Calculated properties

pristine cobalt (0001) substrate, surface Co atom (bonded to 9 Co, and to Cl of the adsorbate; level with the adsorbate-free surface's top heavy atom; one of 8 alike) beside reacted WCl6 (split into Cl4W (on Co) and 2 × Cl (on Co)), θ = 1.19 nm⁻² | PBEsol ΔSCF on r2SCAN+rVV10 geometries (remark: its lab check passed, but had no case like this; its calibration, in a metal, may not carry over; other products may be lower; about the mean of a spin-split line) | Co 2p3/2 BE (vs. E_F, one-point calibration to experiment): 778.10 eV
pristine aluminum (111) substrate, Co atom (in C5H5Co; bonded to 5 C, and to 4 Al of the surface) of the adsorbed product of the step CoCp2 → Co(C5H5)* + C5H5*, θ = 0.91 nm⁻² | PBEsol ΔSCF on r2SCAN+rVV10 geometries (remark: its lab check passed, but had no case like this; its calibration, in a metal, may not carry over; the product may have lower forms; less sure for a transition metal in a compound) | Co 2p3/2 BE (vs. E_F, one-point calibration to experiment): 778.53 eV